compound & symmetry & case & theory & remark & result \\
\hline
F_i at the Σ3 (112)[1-10] STGB in CsCl-type NiAl & - & 4.98 solute atoms per nm² & r2SCAN + Landauer transport & this method missed its lab check on pure metals' clean boundaries; the solute changed the boundary's structure; may not be converged & specific resistance added to the clean boundary's 0.76 fΩ m²; specific resistance 1.05 fΩ m²; mean electron reflection probability 52.4 %; Landauer conductance per area 0.4987 ×10¹⁵ S/m² \\
bare (001) face of TiSi2 in the C54 structure (Strukturbericht notation) & - & reaction EtOH → OEt* + H* (by O-H scission; EtOH = ethanol), 1.57 nm² cell, gas at 10 Pa & transition-state theory on r2SCAN+rVV10 & this method missed its lab check on sticking probabilities; assumes that the H is carried off; other bonds change too; the slab has a lower form & log10 of the net rate per site in s⁻¹, ignoring competing reactions (150 °C) 4.6; log10 of the net rate per site in s⁻¹, ignoring competing reactions (250 °C) 4.5; log10 of the net rate per site in s⁻¹, ignoring competing reactions (350 °C) 4.5; log10 of the net rate per site in s⁻¹, ignoring competing reactions (450 °C) 4.5 \\
aqueous complex formation ([TiO(H2O)5]^2+ + C2H8O7P2 = [Ti(C2H7O7P2)(OH)(H2O)3]^2+ + 2 H2O) & - & ligand, in any protonation state: 1-hydroxyethane-1,1-diphosphonate & ωB97M-V/SMD//B3LYP-D4 with 12 explicit outer waters & not checked against measurements, and ωB97M-V/SMD's mean absolute error on binding constants is 1.8 log units & log10 of the equilibrium constant at 25 °C 2.8; standard Gibbs energy of reaction at 25 °C -15.7 kJ/mol \\
OH-terminated amorphous InGaZnO4 (6.9 OH/nm²) & - & reaction O-H* + SiMe3(NMe2) → O-SiMe3* + HNMe2 (first ligand exchange), 1.16 nm² cell & rev-vdW-DF2//r2SCAN+rVV10 & r2SCAN+rVV10 missed its lab check on barriers; one patch of a glass that a learned potential made & activation barrier (from the adsorbed state) 0.50 eV; transition-state energy (relative to the separated reactants) -0.39 eV; reverse barrier (from the adsorbed products) 0.92 eV; overall barrier (largest rise from any state to a later one, desorption included) 0.60 eV \\
gas-phase dissociation SiMe2(OMe) → SiMe(OMe) + CH3 & - & - & B2GP-PLYP-D3(BJ)//ωB97X-D3(BJ) & not checked against measurements & bond dissociation energy at 0 K 2.17 eV \\
interstitial Ir atom in fluorinated silicate glass (SiOF) containing 7% F & - & charge 0, mean over cells' lowest sites & PBEsol on r2SCAN geometries & not checked against measurements; the glass is a bond-switching model & solution energy (against bulk Ir) 5.43 eV; solution energy (against a free Ir atom) -2.95 eV \\
free-standing (0001) film of 5 cation layers cut from layered hexagonal (P63/mmc) ZnO & - & indexed on a 3.4 × 3.4 × 4.4 Å cell, bare & HSE06 on r2SCAN+rVV10 geometries & not checked against measurements & surface energy (mean of both faces) 0.38 J/m2; energy relative to the bulk wurtzite (P63mc) phase 227.4 meV per cation; energy of the crystal that it was cut from relative to the bulk wurtzite (P63mc) phase 132.1 meV per cation; magnitude of the difference between its faces' vacuum levels 0.00 eV \\
diamond-cubic germanium & Fd-3m, No. 227 & F in an interstitial position, charge -1 & DFT (PBEsol) & the host's gap nearly or wholly closes in this functional & on-site force constant of F (in any direction) 2.5 eV/Å² \\
amorphous mixed oxide of indium, gallium and zinc in the atomic proportions 3:2:1 & - & O atom (bonded to 3 In and 1 Ga; 3.84 Å from the defect) at interstitial H (charge +1; as a hydroxyl; nearest metals Ga at 2.4 Å, In at 2.6 Å, In at 2.9 Å, In at 2.9 Å and In at 3.1 Å) & DFT (r2SCAN) & not checked against measurements; a learned potential made the glass; includes a lasting rearrangement of the glass; without the cell's charged background, about 0.2 eV higher per unit of positive charge; with the core hole its sign may differ & initial-state O 1s binding-energy shift (relative to its element's mean in the defect-free film) -0.55 eV; initial-state O 1s binding-energy shift (relative to the same atom without the defect) 0.06 eV \\
CH3F adsorbed on β-Si3N4(0001) with 6.0 NH2 and 6.0 NH per nm² & - & coverage 0.67 per nm², intact & r2SCAN+rVV10 & - & deformation energy of the surface 0.01 eV; deformation energy of the adsorbate 0.00 eV; interaction energy of the deformed adsorbate and surface -0.30 eV; nonlocal dispersion term of the adsorption energy -0.13 eV; zero-point energy change on adsorption 0.03 eV; highest harmonic wavenumber of the adsorbate 3142 cm-1 \\
monoclinic ZrO2 & P21/c & Os on Zr's site, net spin 1 μB at charge -3 and 0 μB at charge -4, in a metastable form at charge -3 & DD-r2SCAN & one charge is never the lowest (negative U); such barriers missed their lab check, and real ones can be far lower & classical capture barrier from the configuration-coordinate curves (electron capture at charge -3) 0.07 eV; Marcus capture barrier (electron capture at charge -3) 0.07 eV \\
surface reaction OSiO_ads → SiO_ads + O_ads on NiSi(111), Ni/Si termination & - & - & optB88-vdW//rev-vdW-DF2 & the same calculation in rev-vdW-DF2 missed its lab check; the barrier may be too low, as DFT didn't follow the whole path & activation barrier from the adsorbed reactant 0.45 eV \\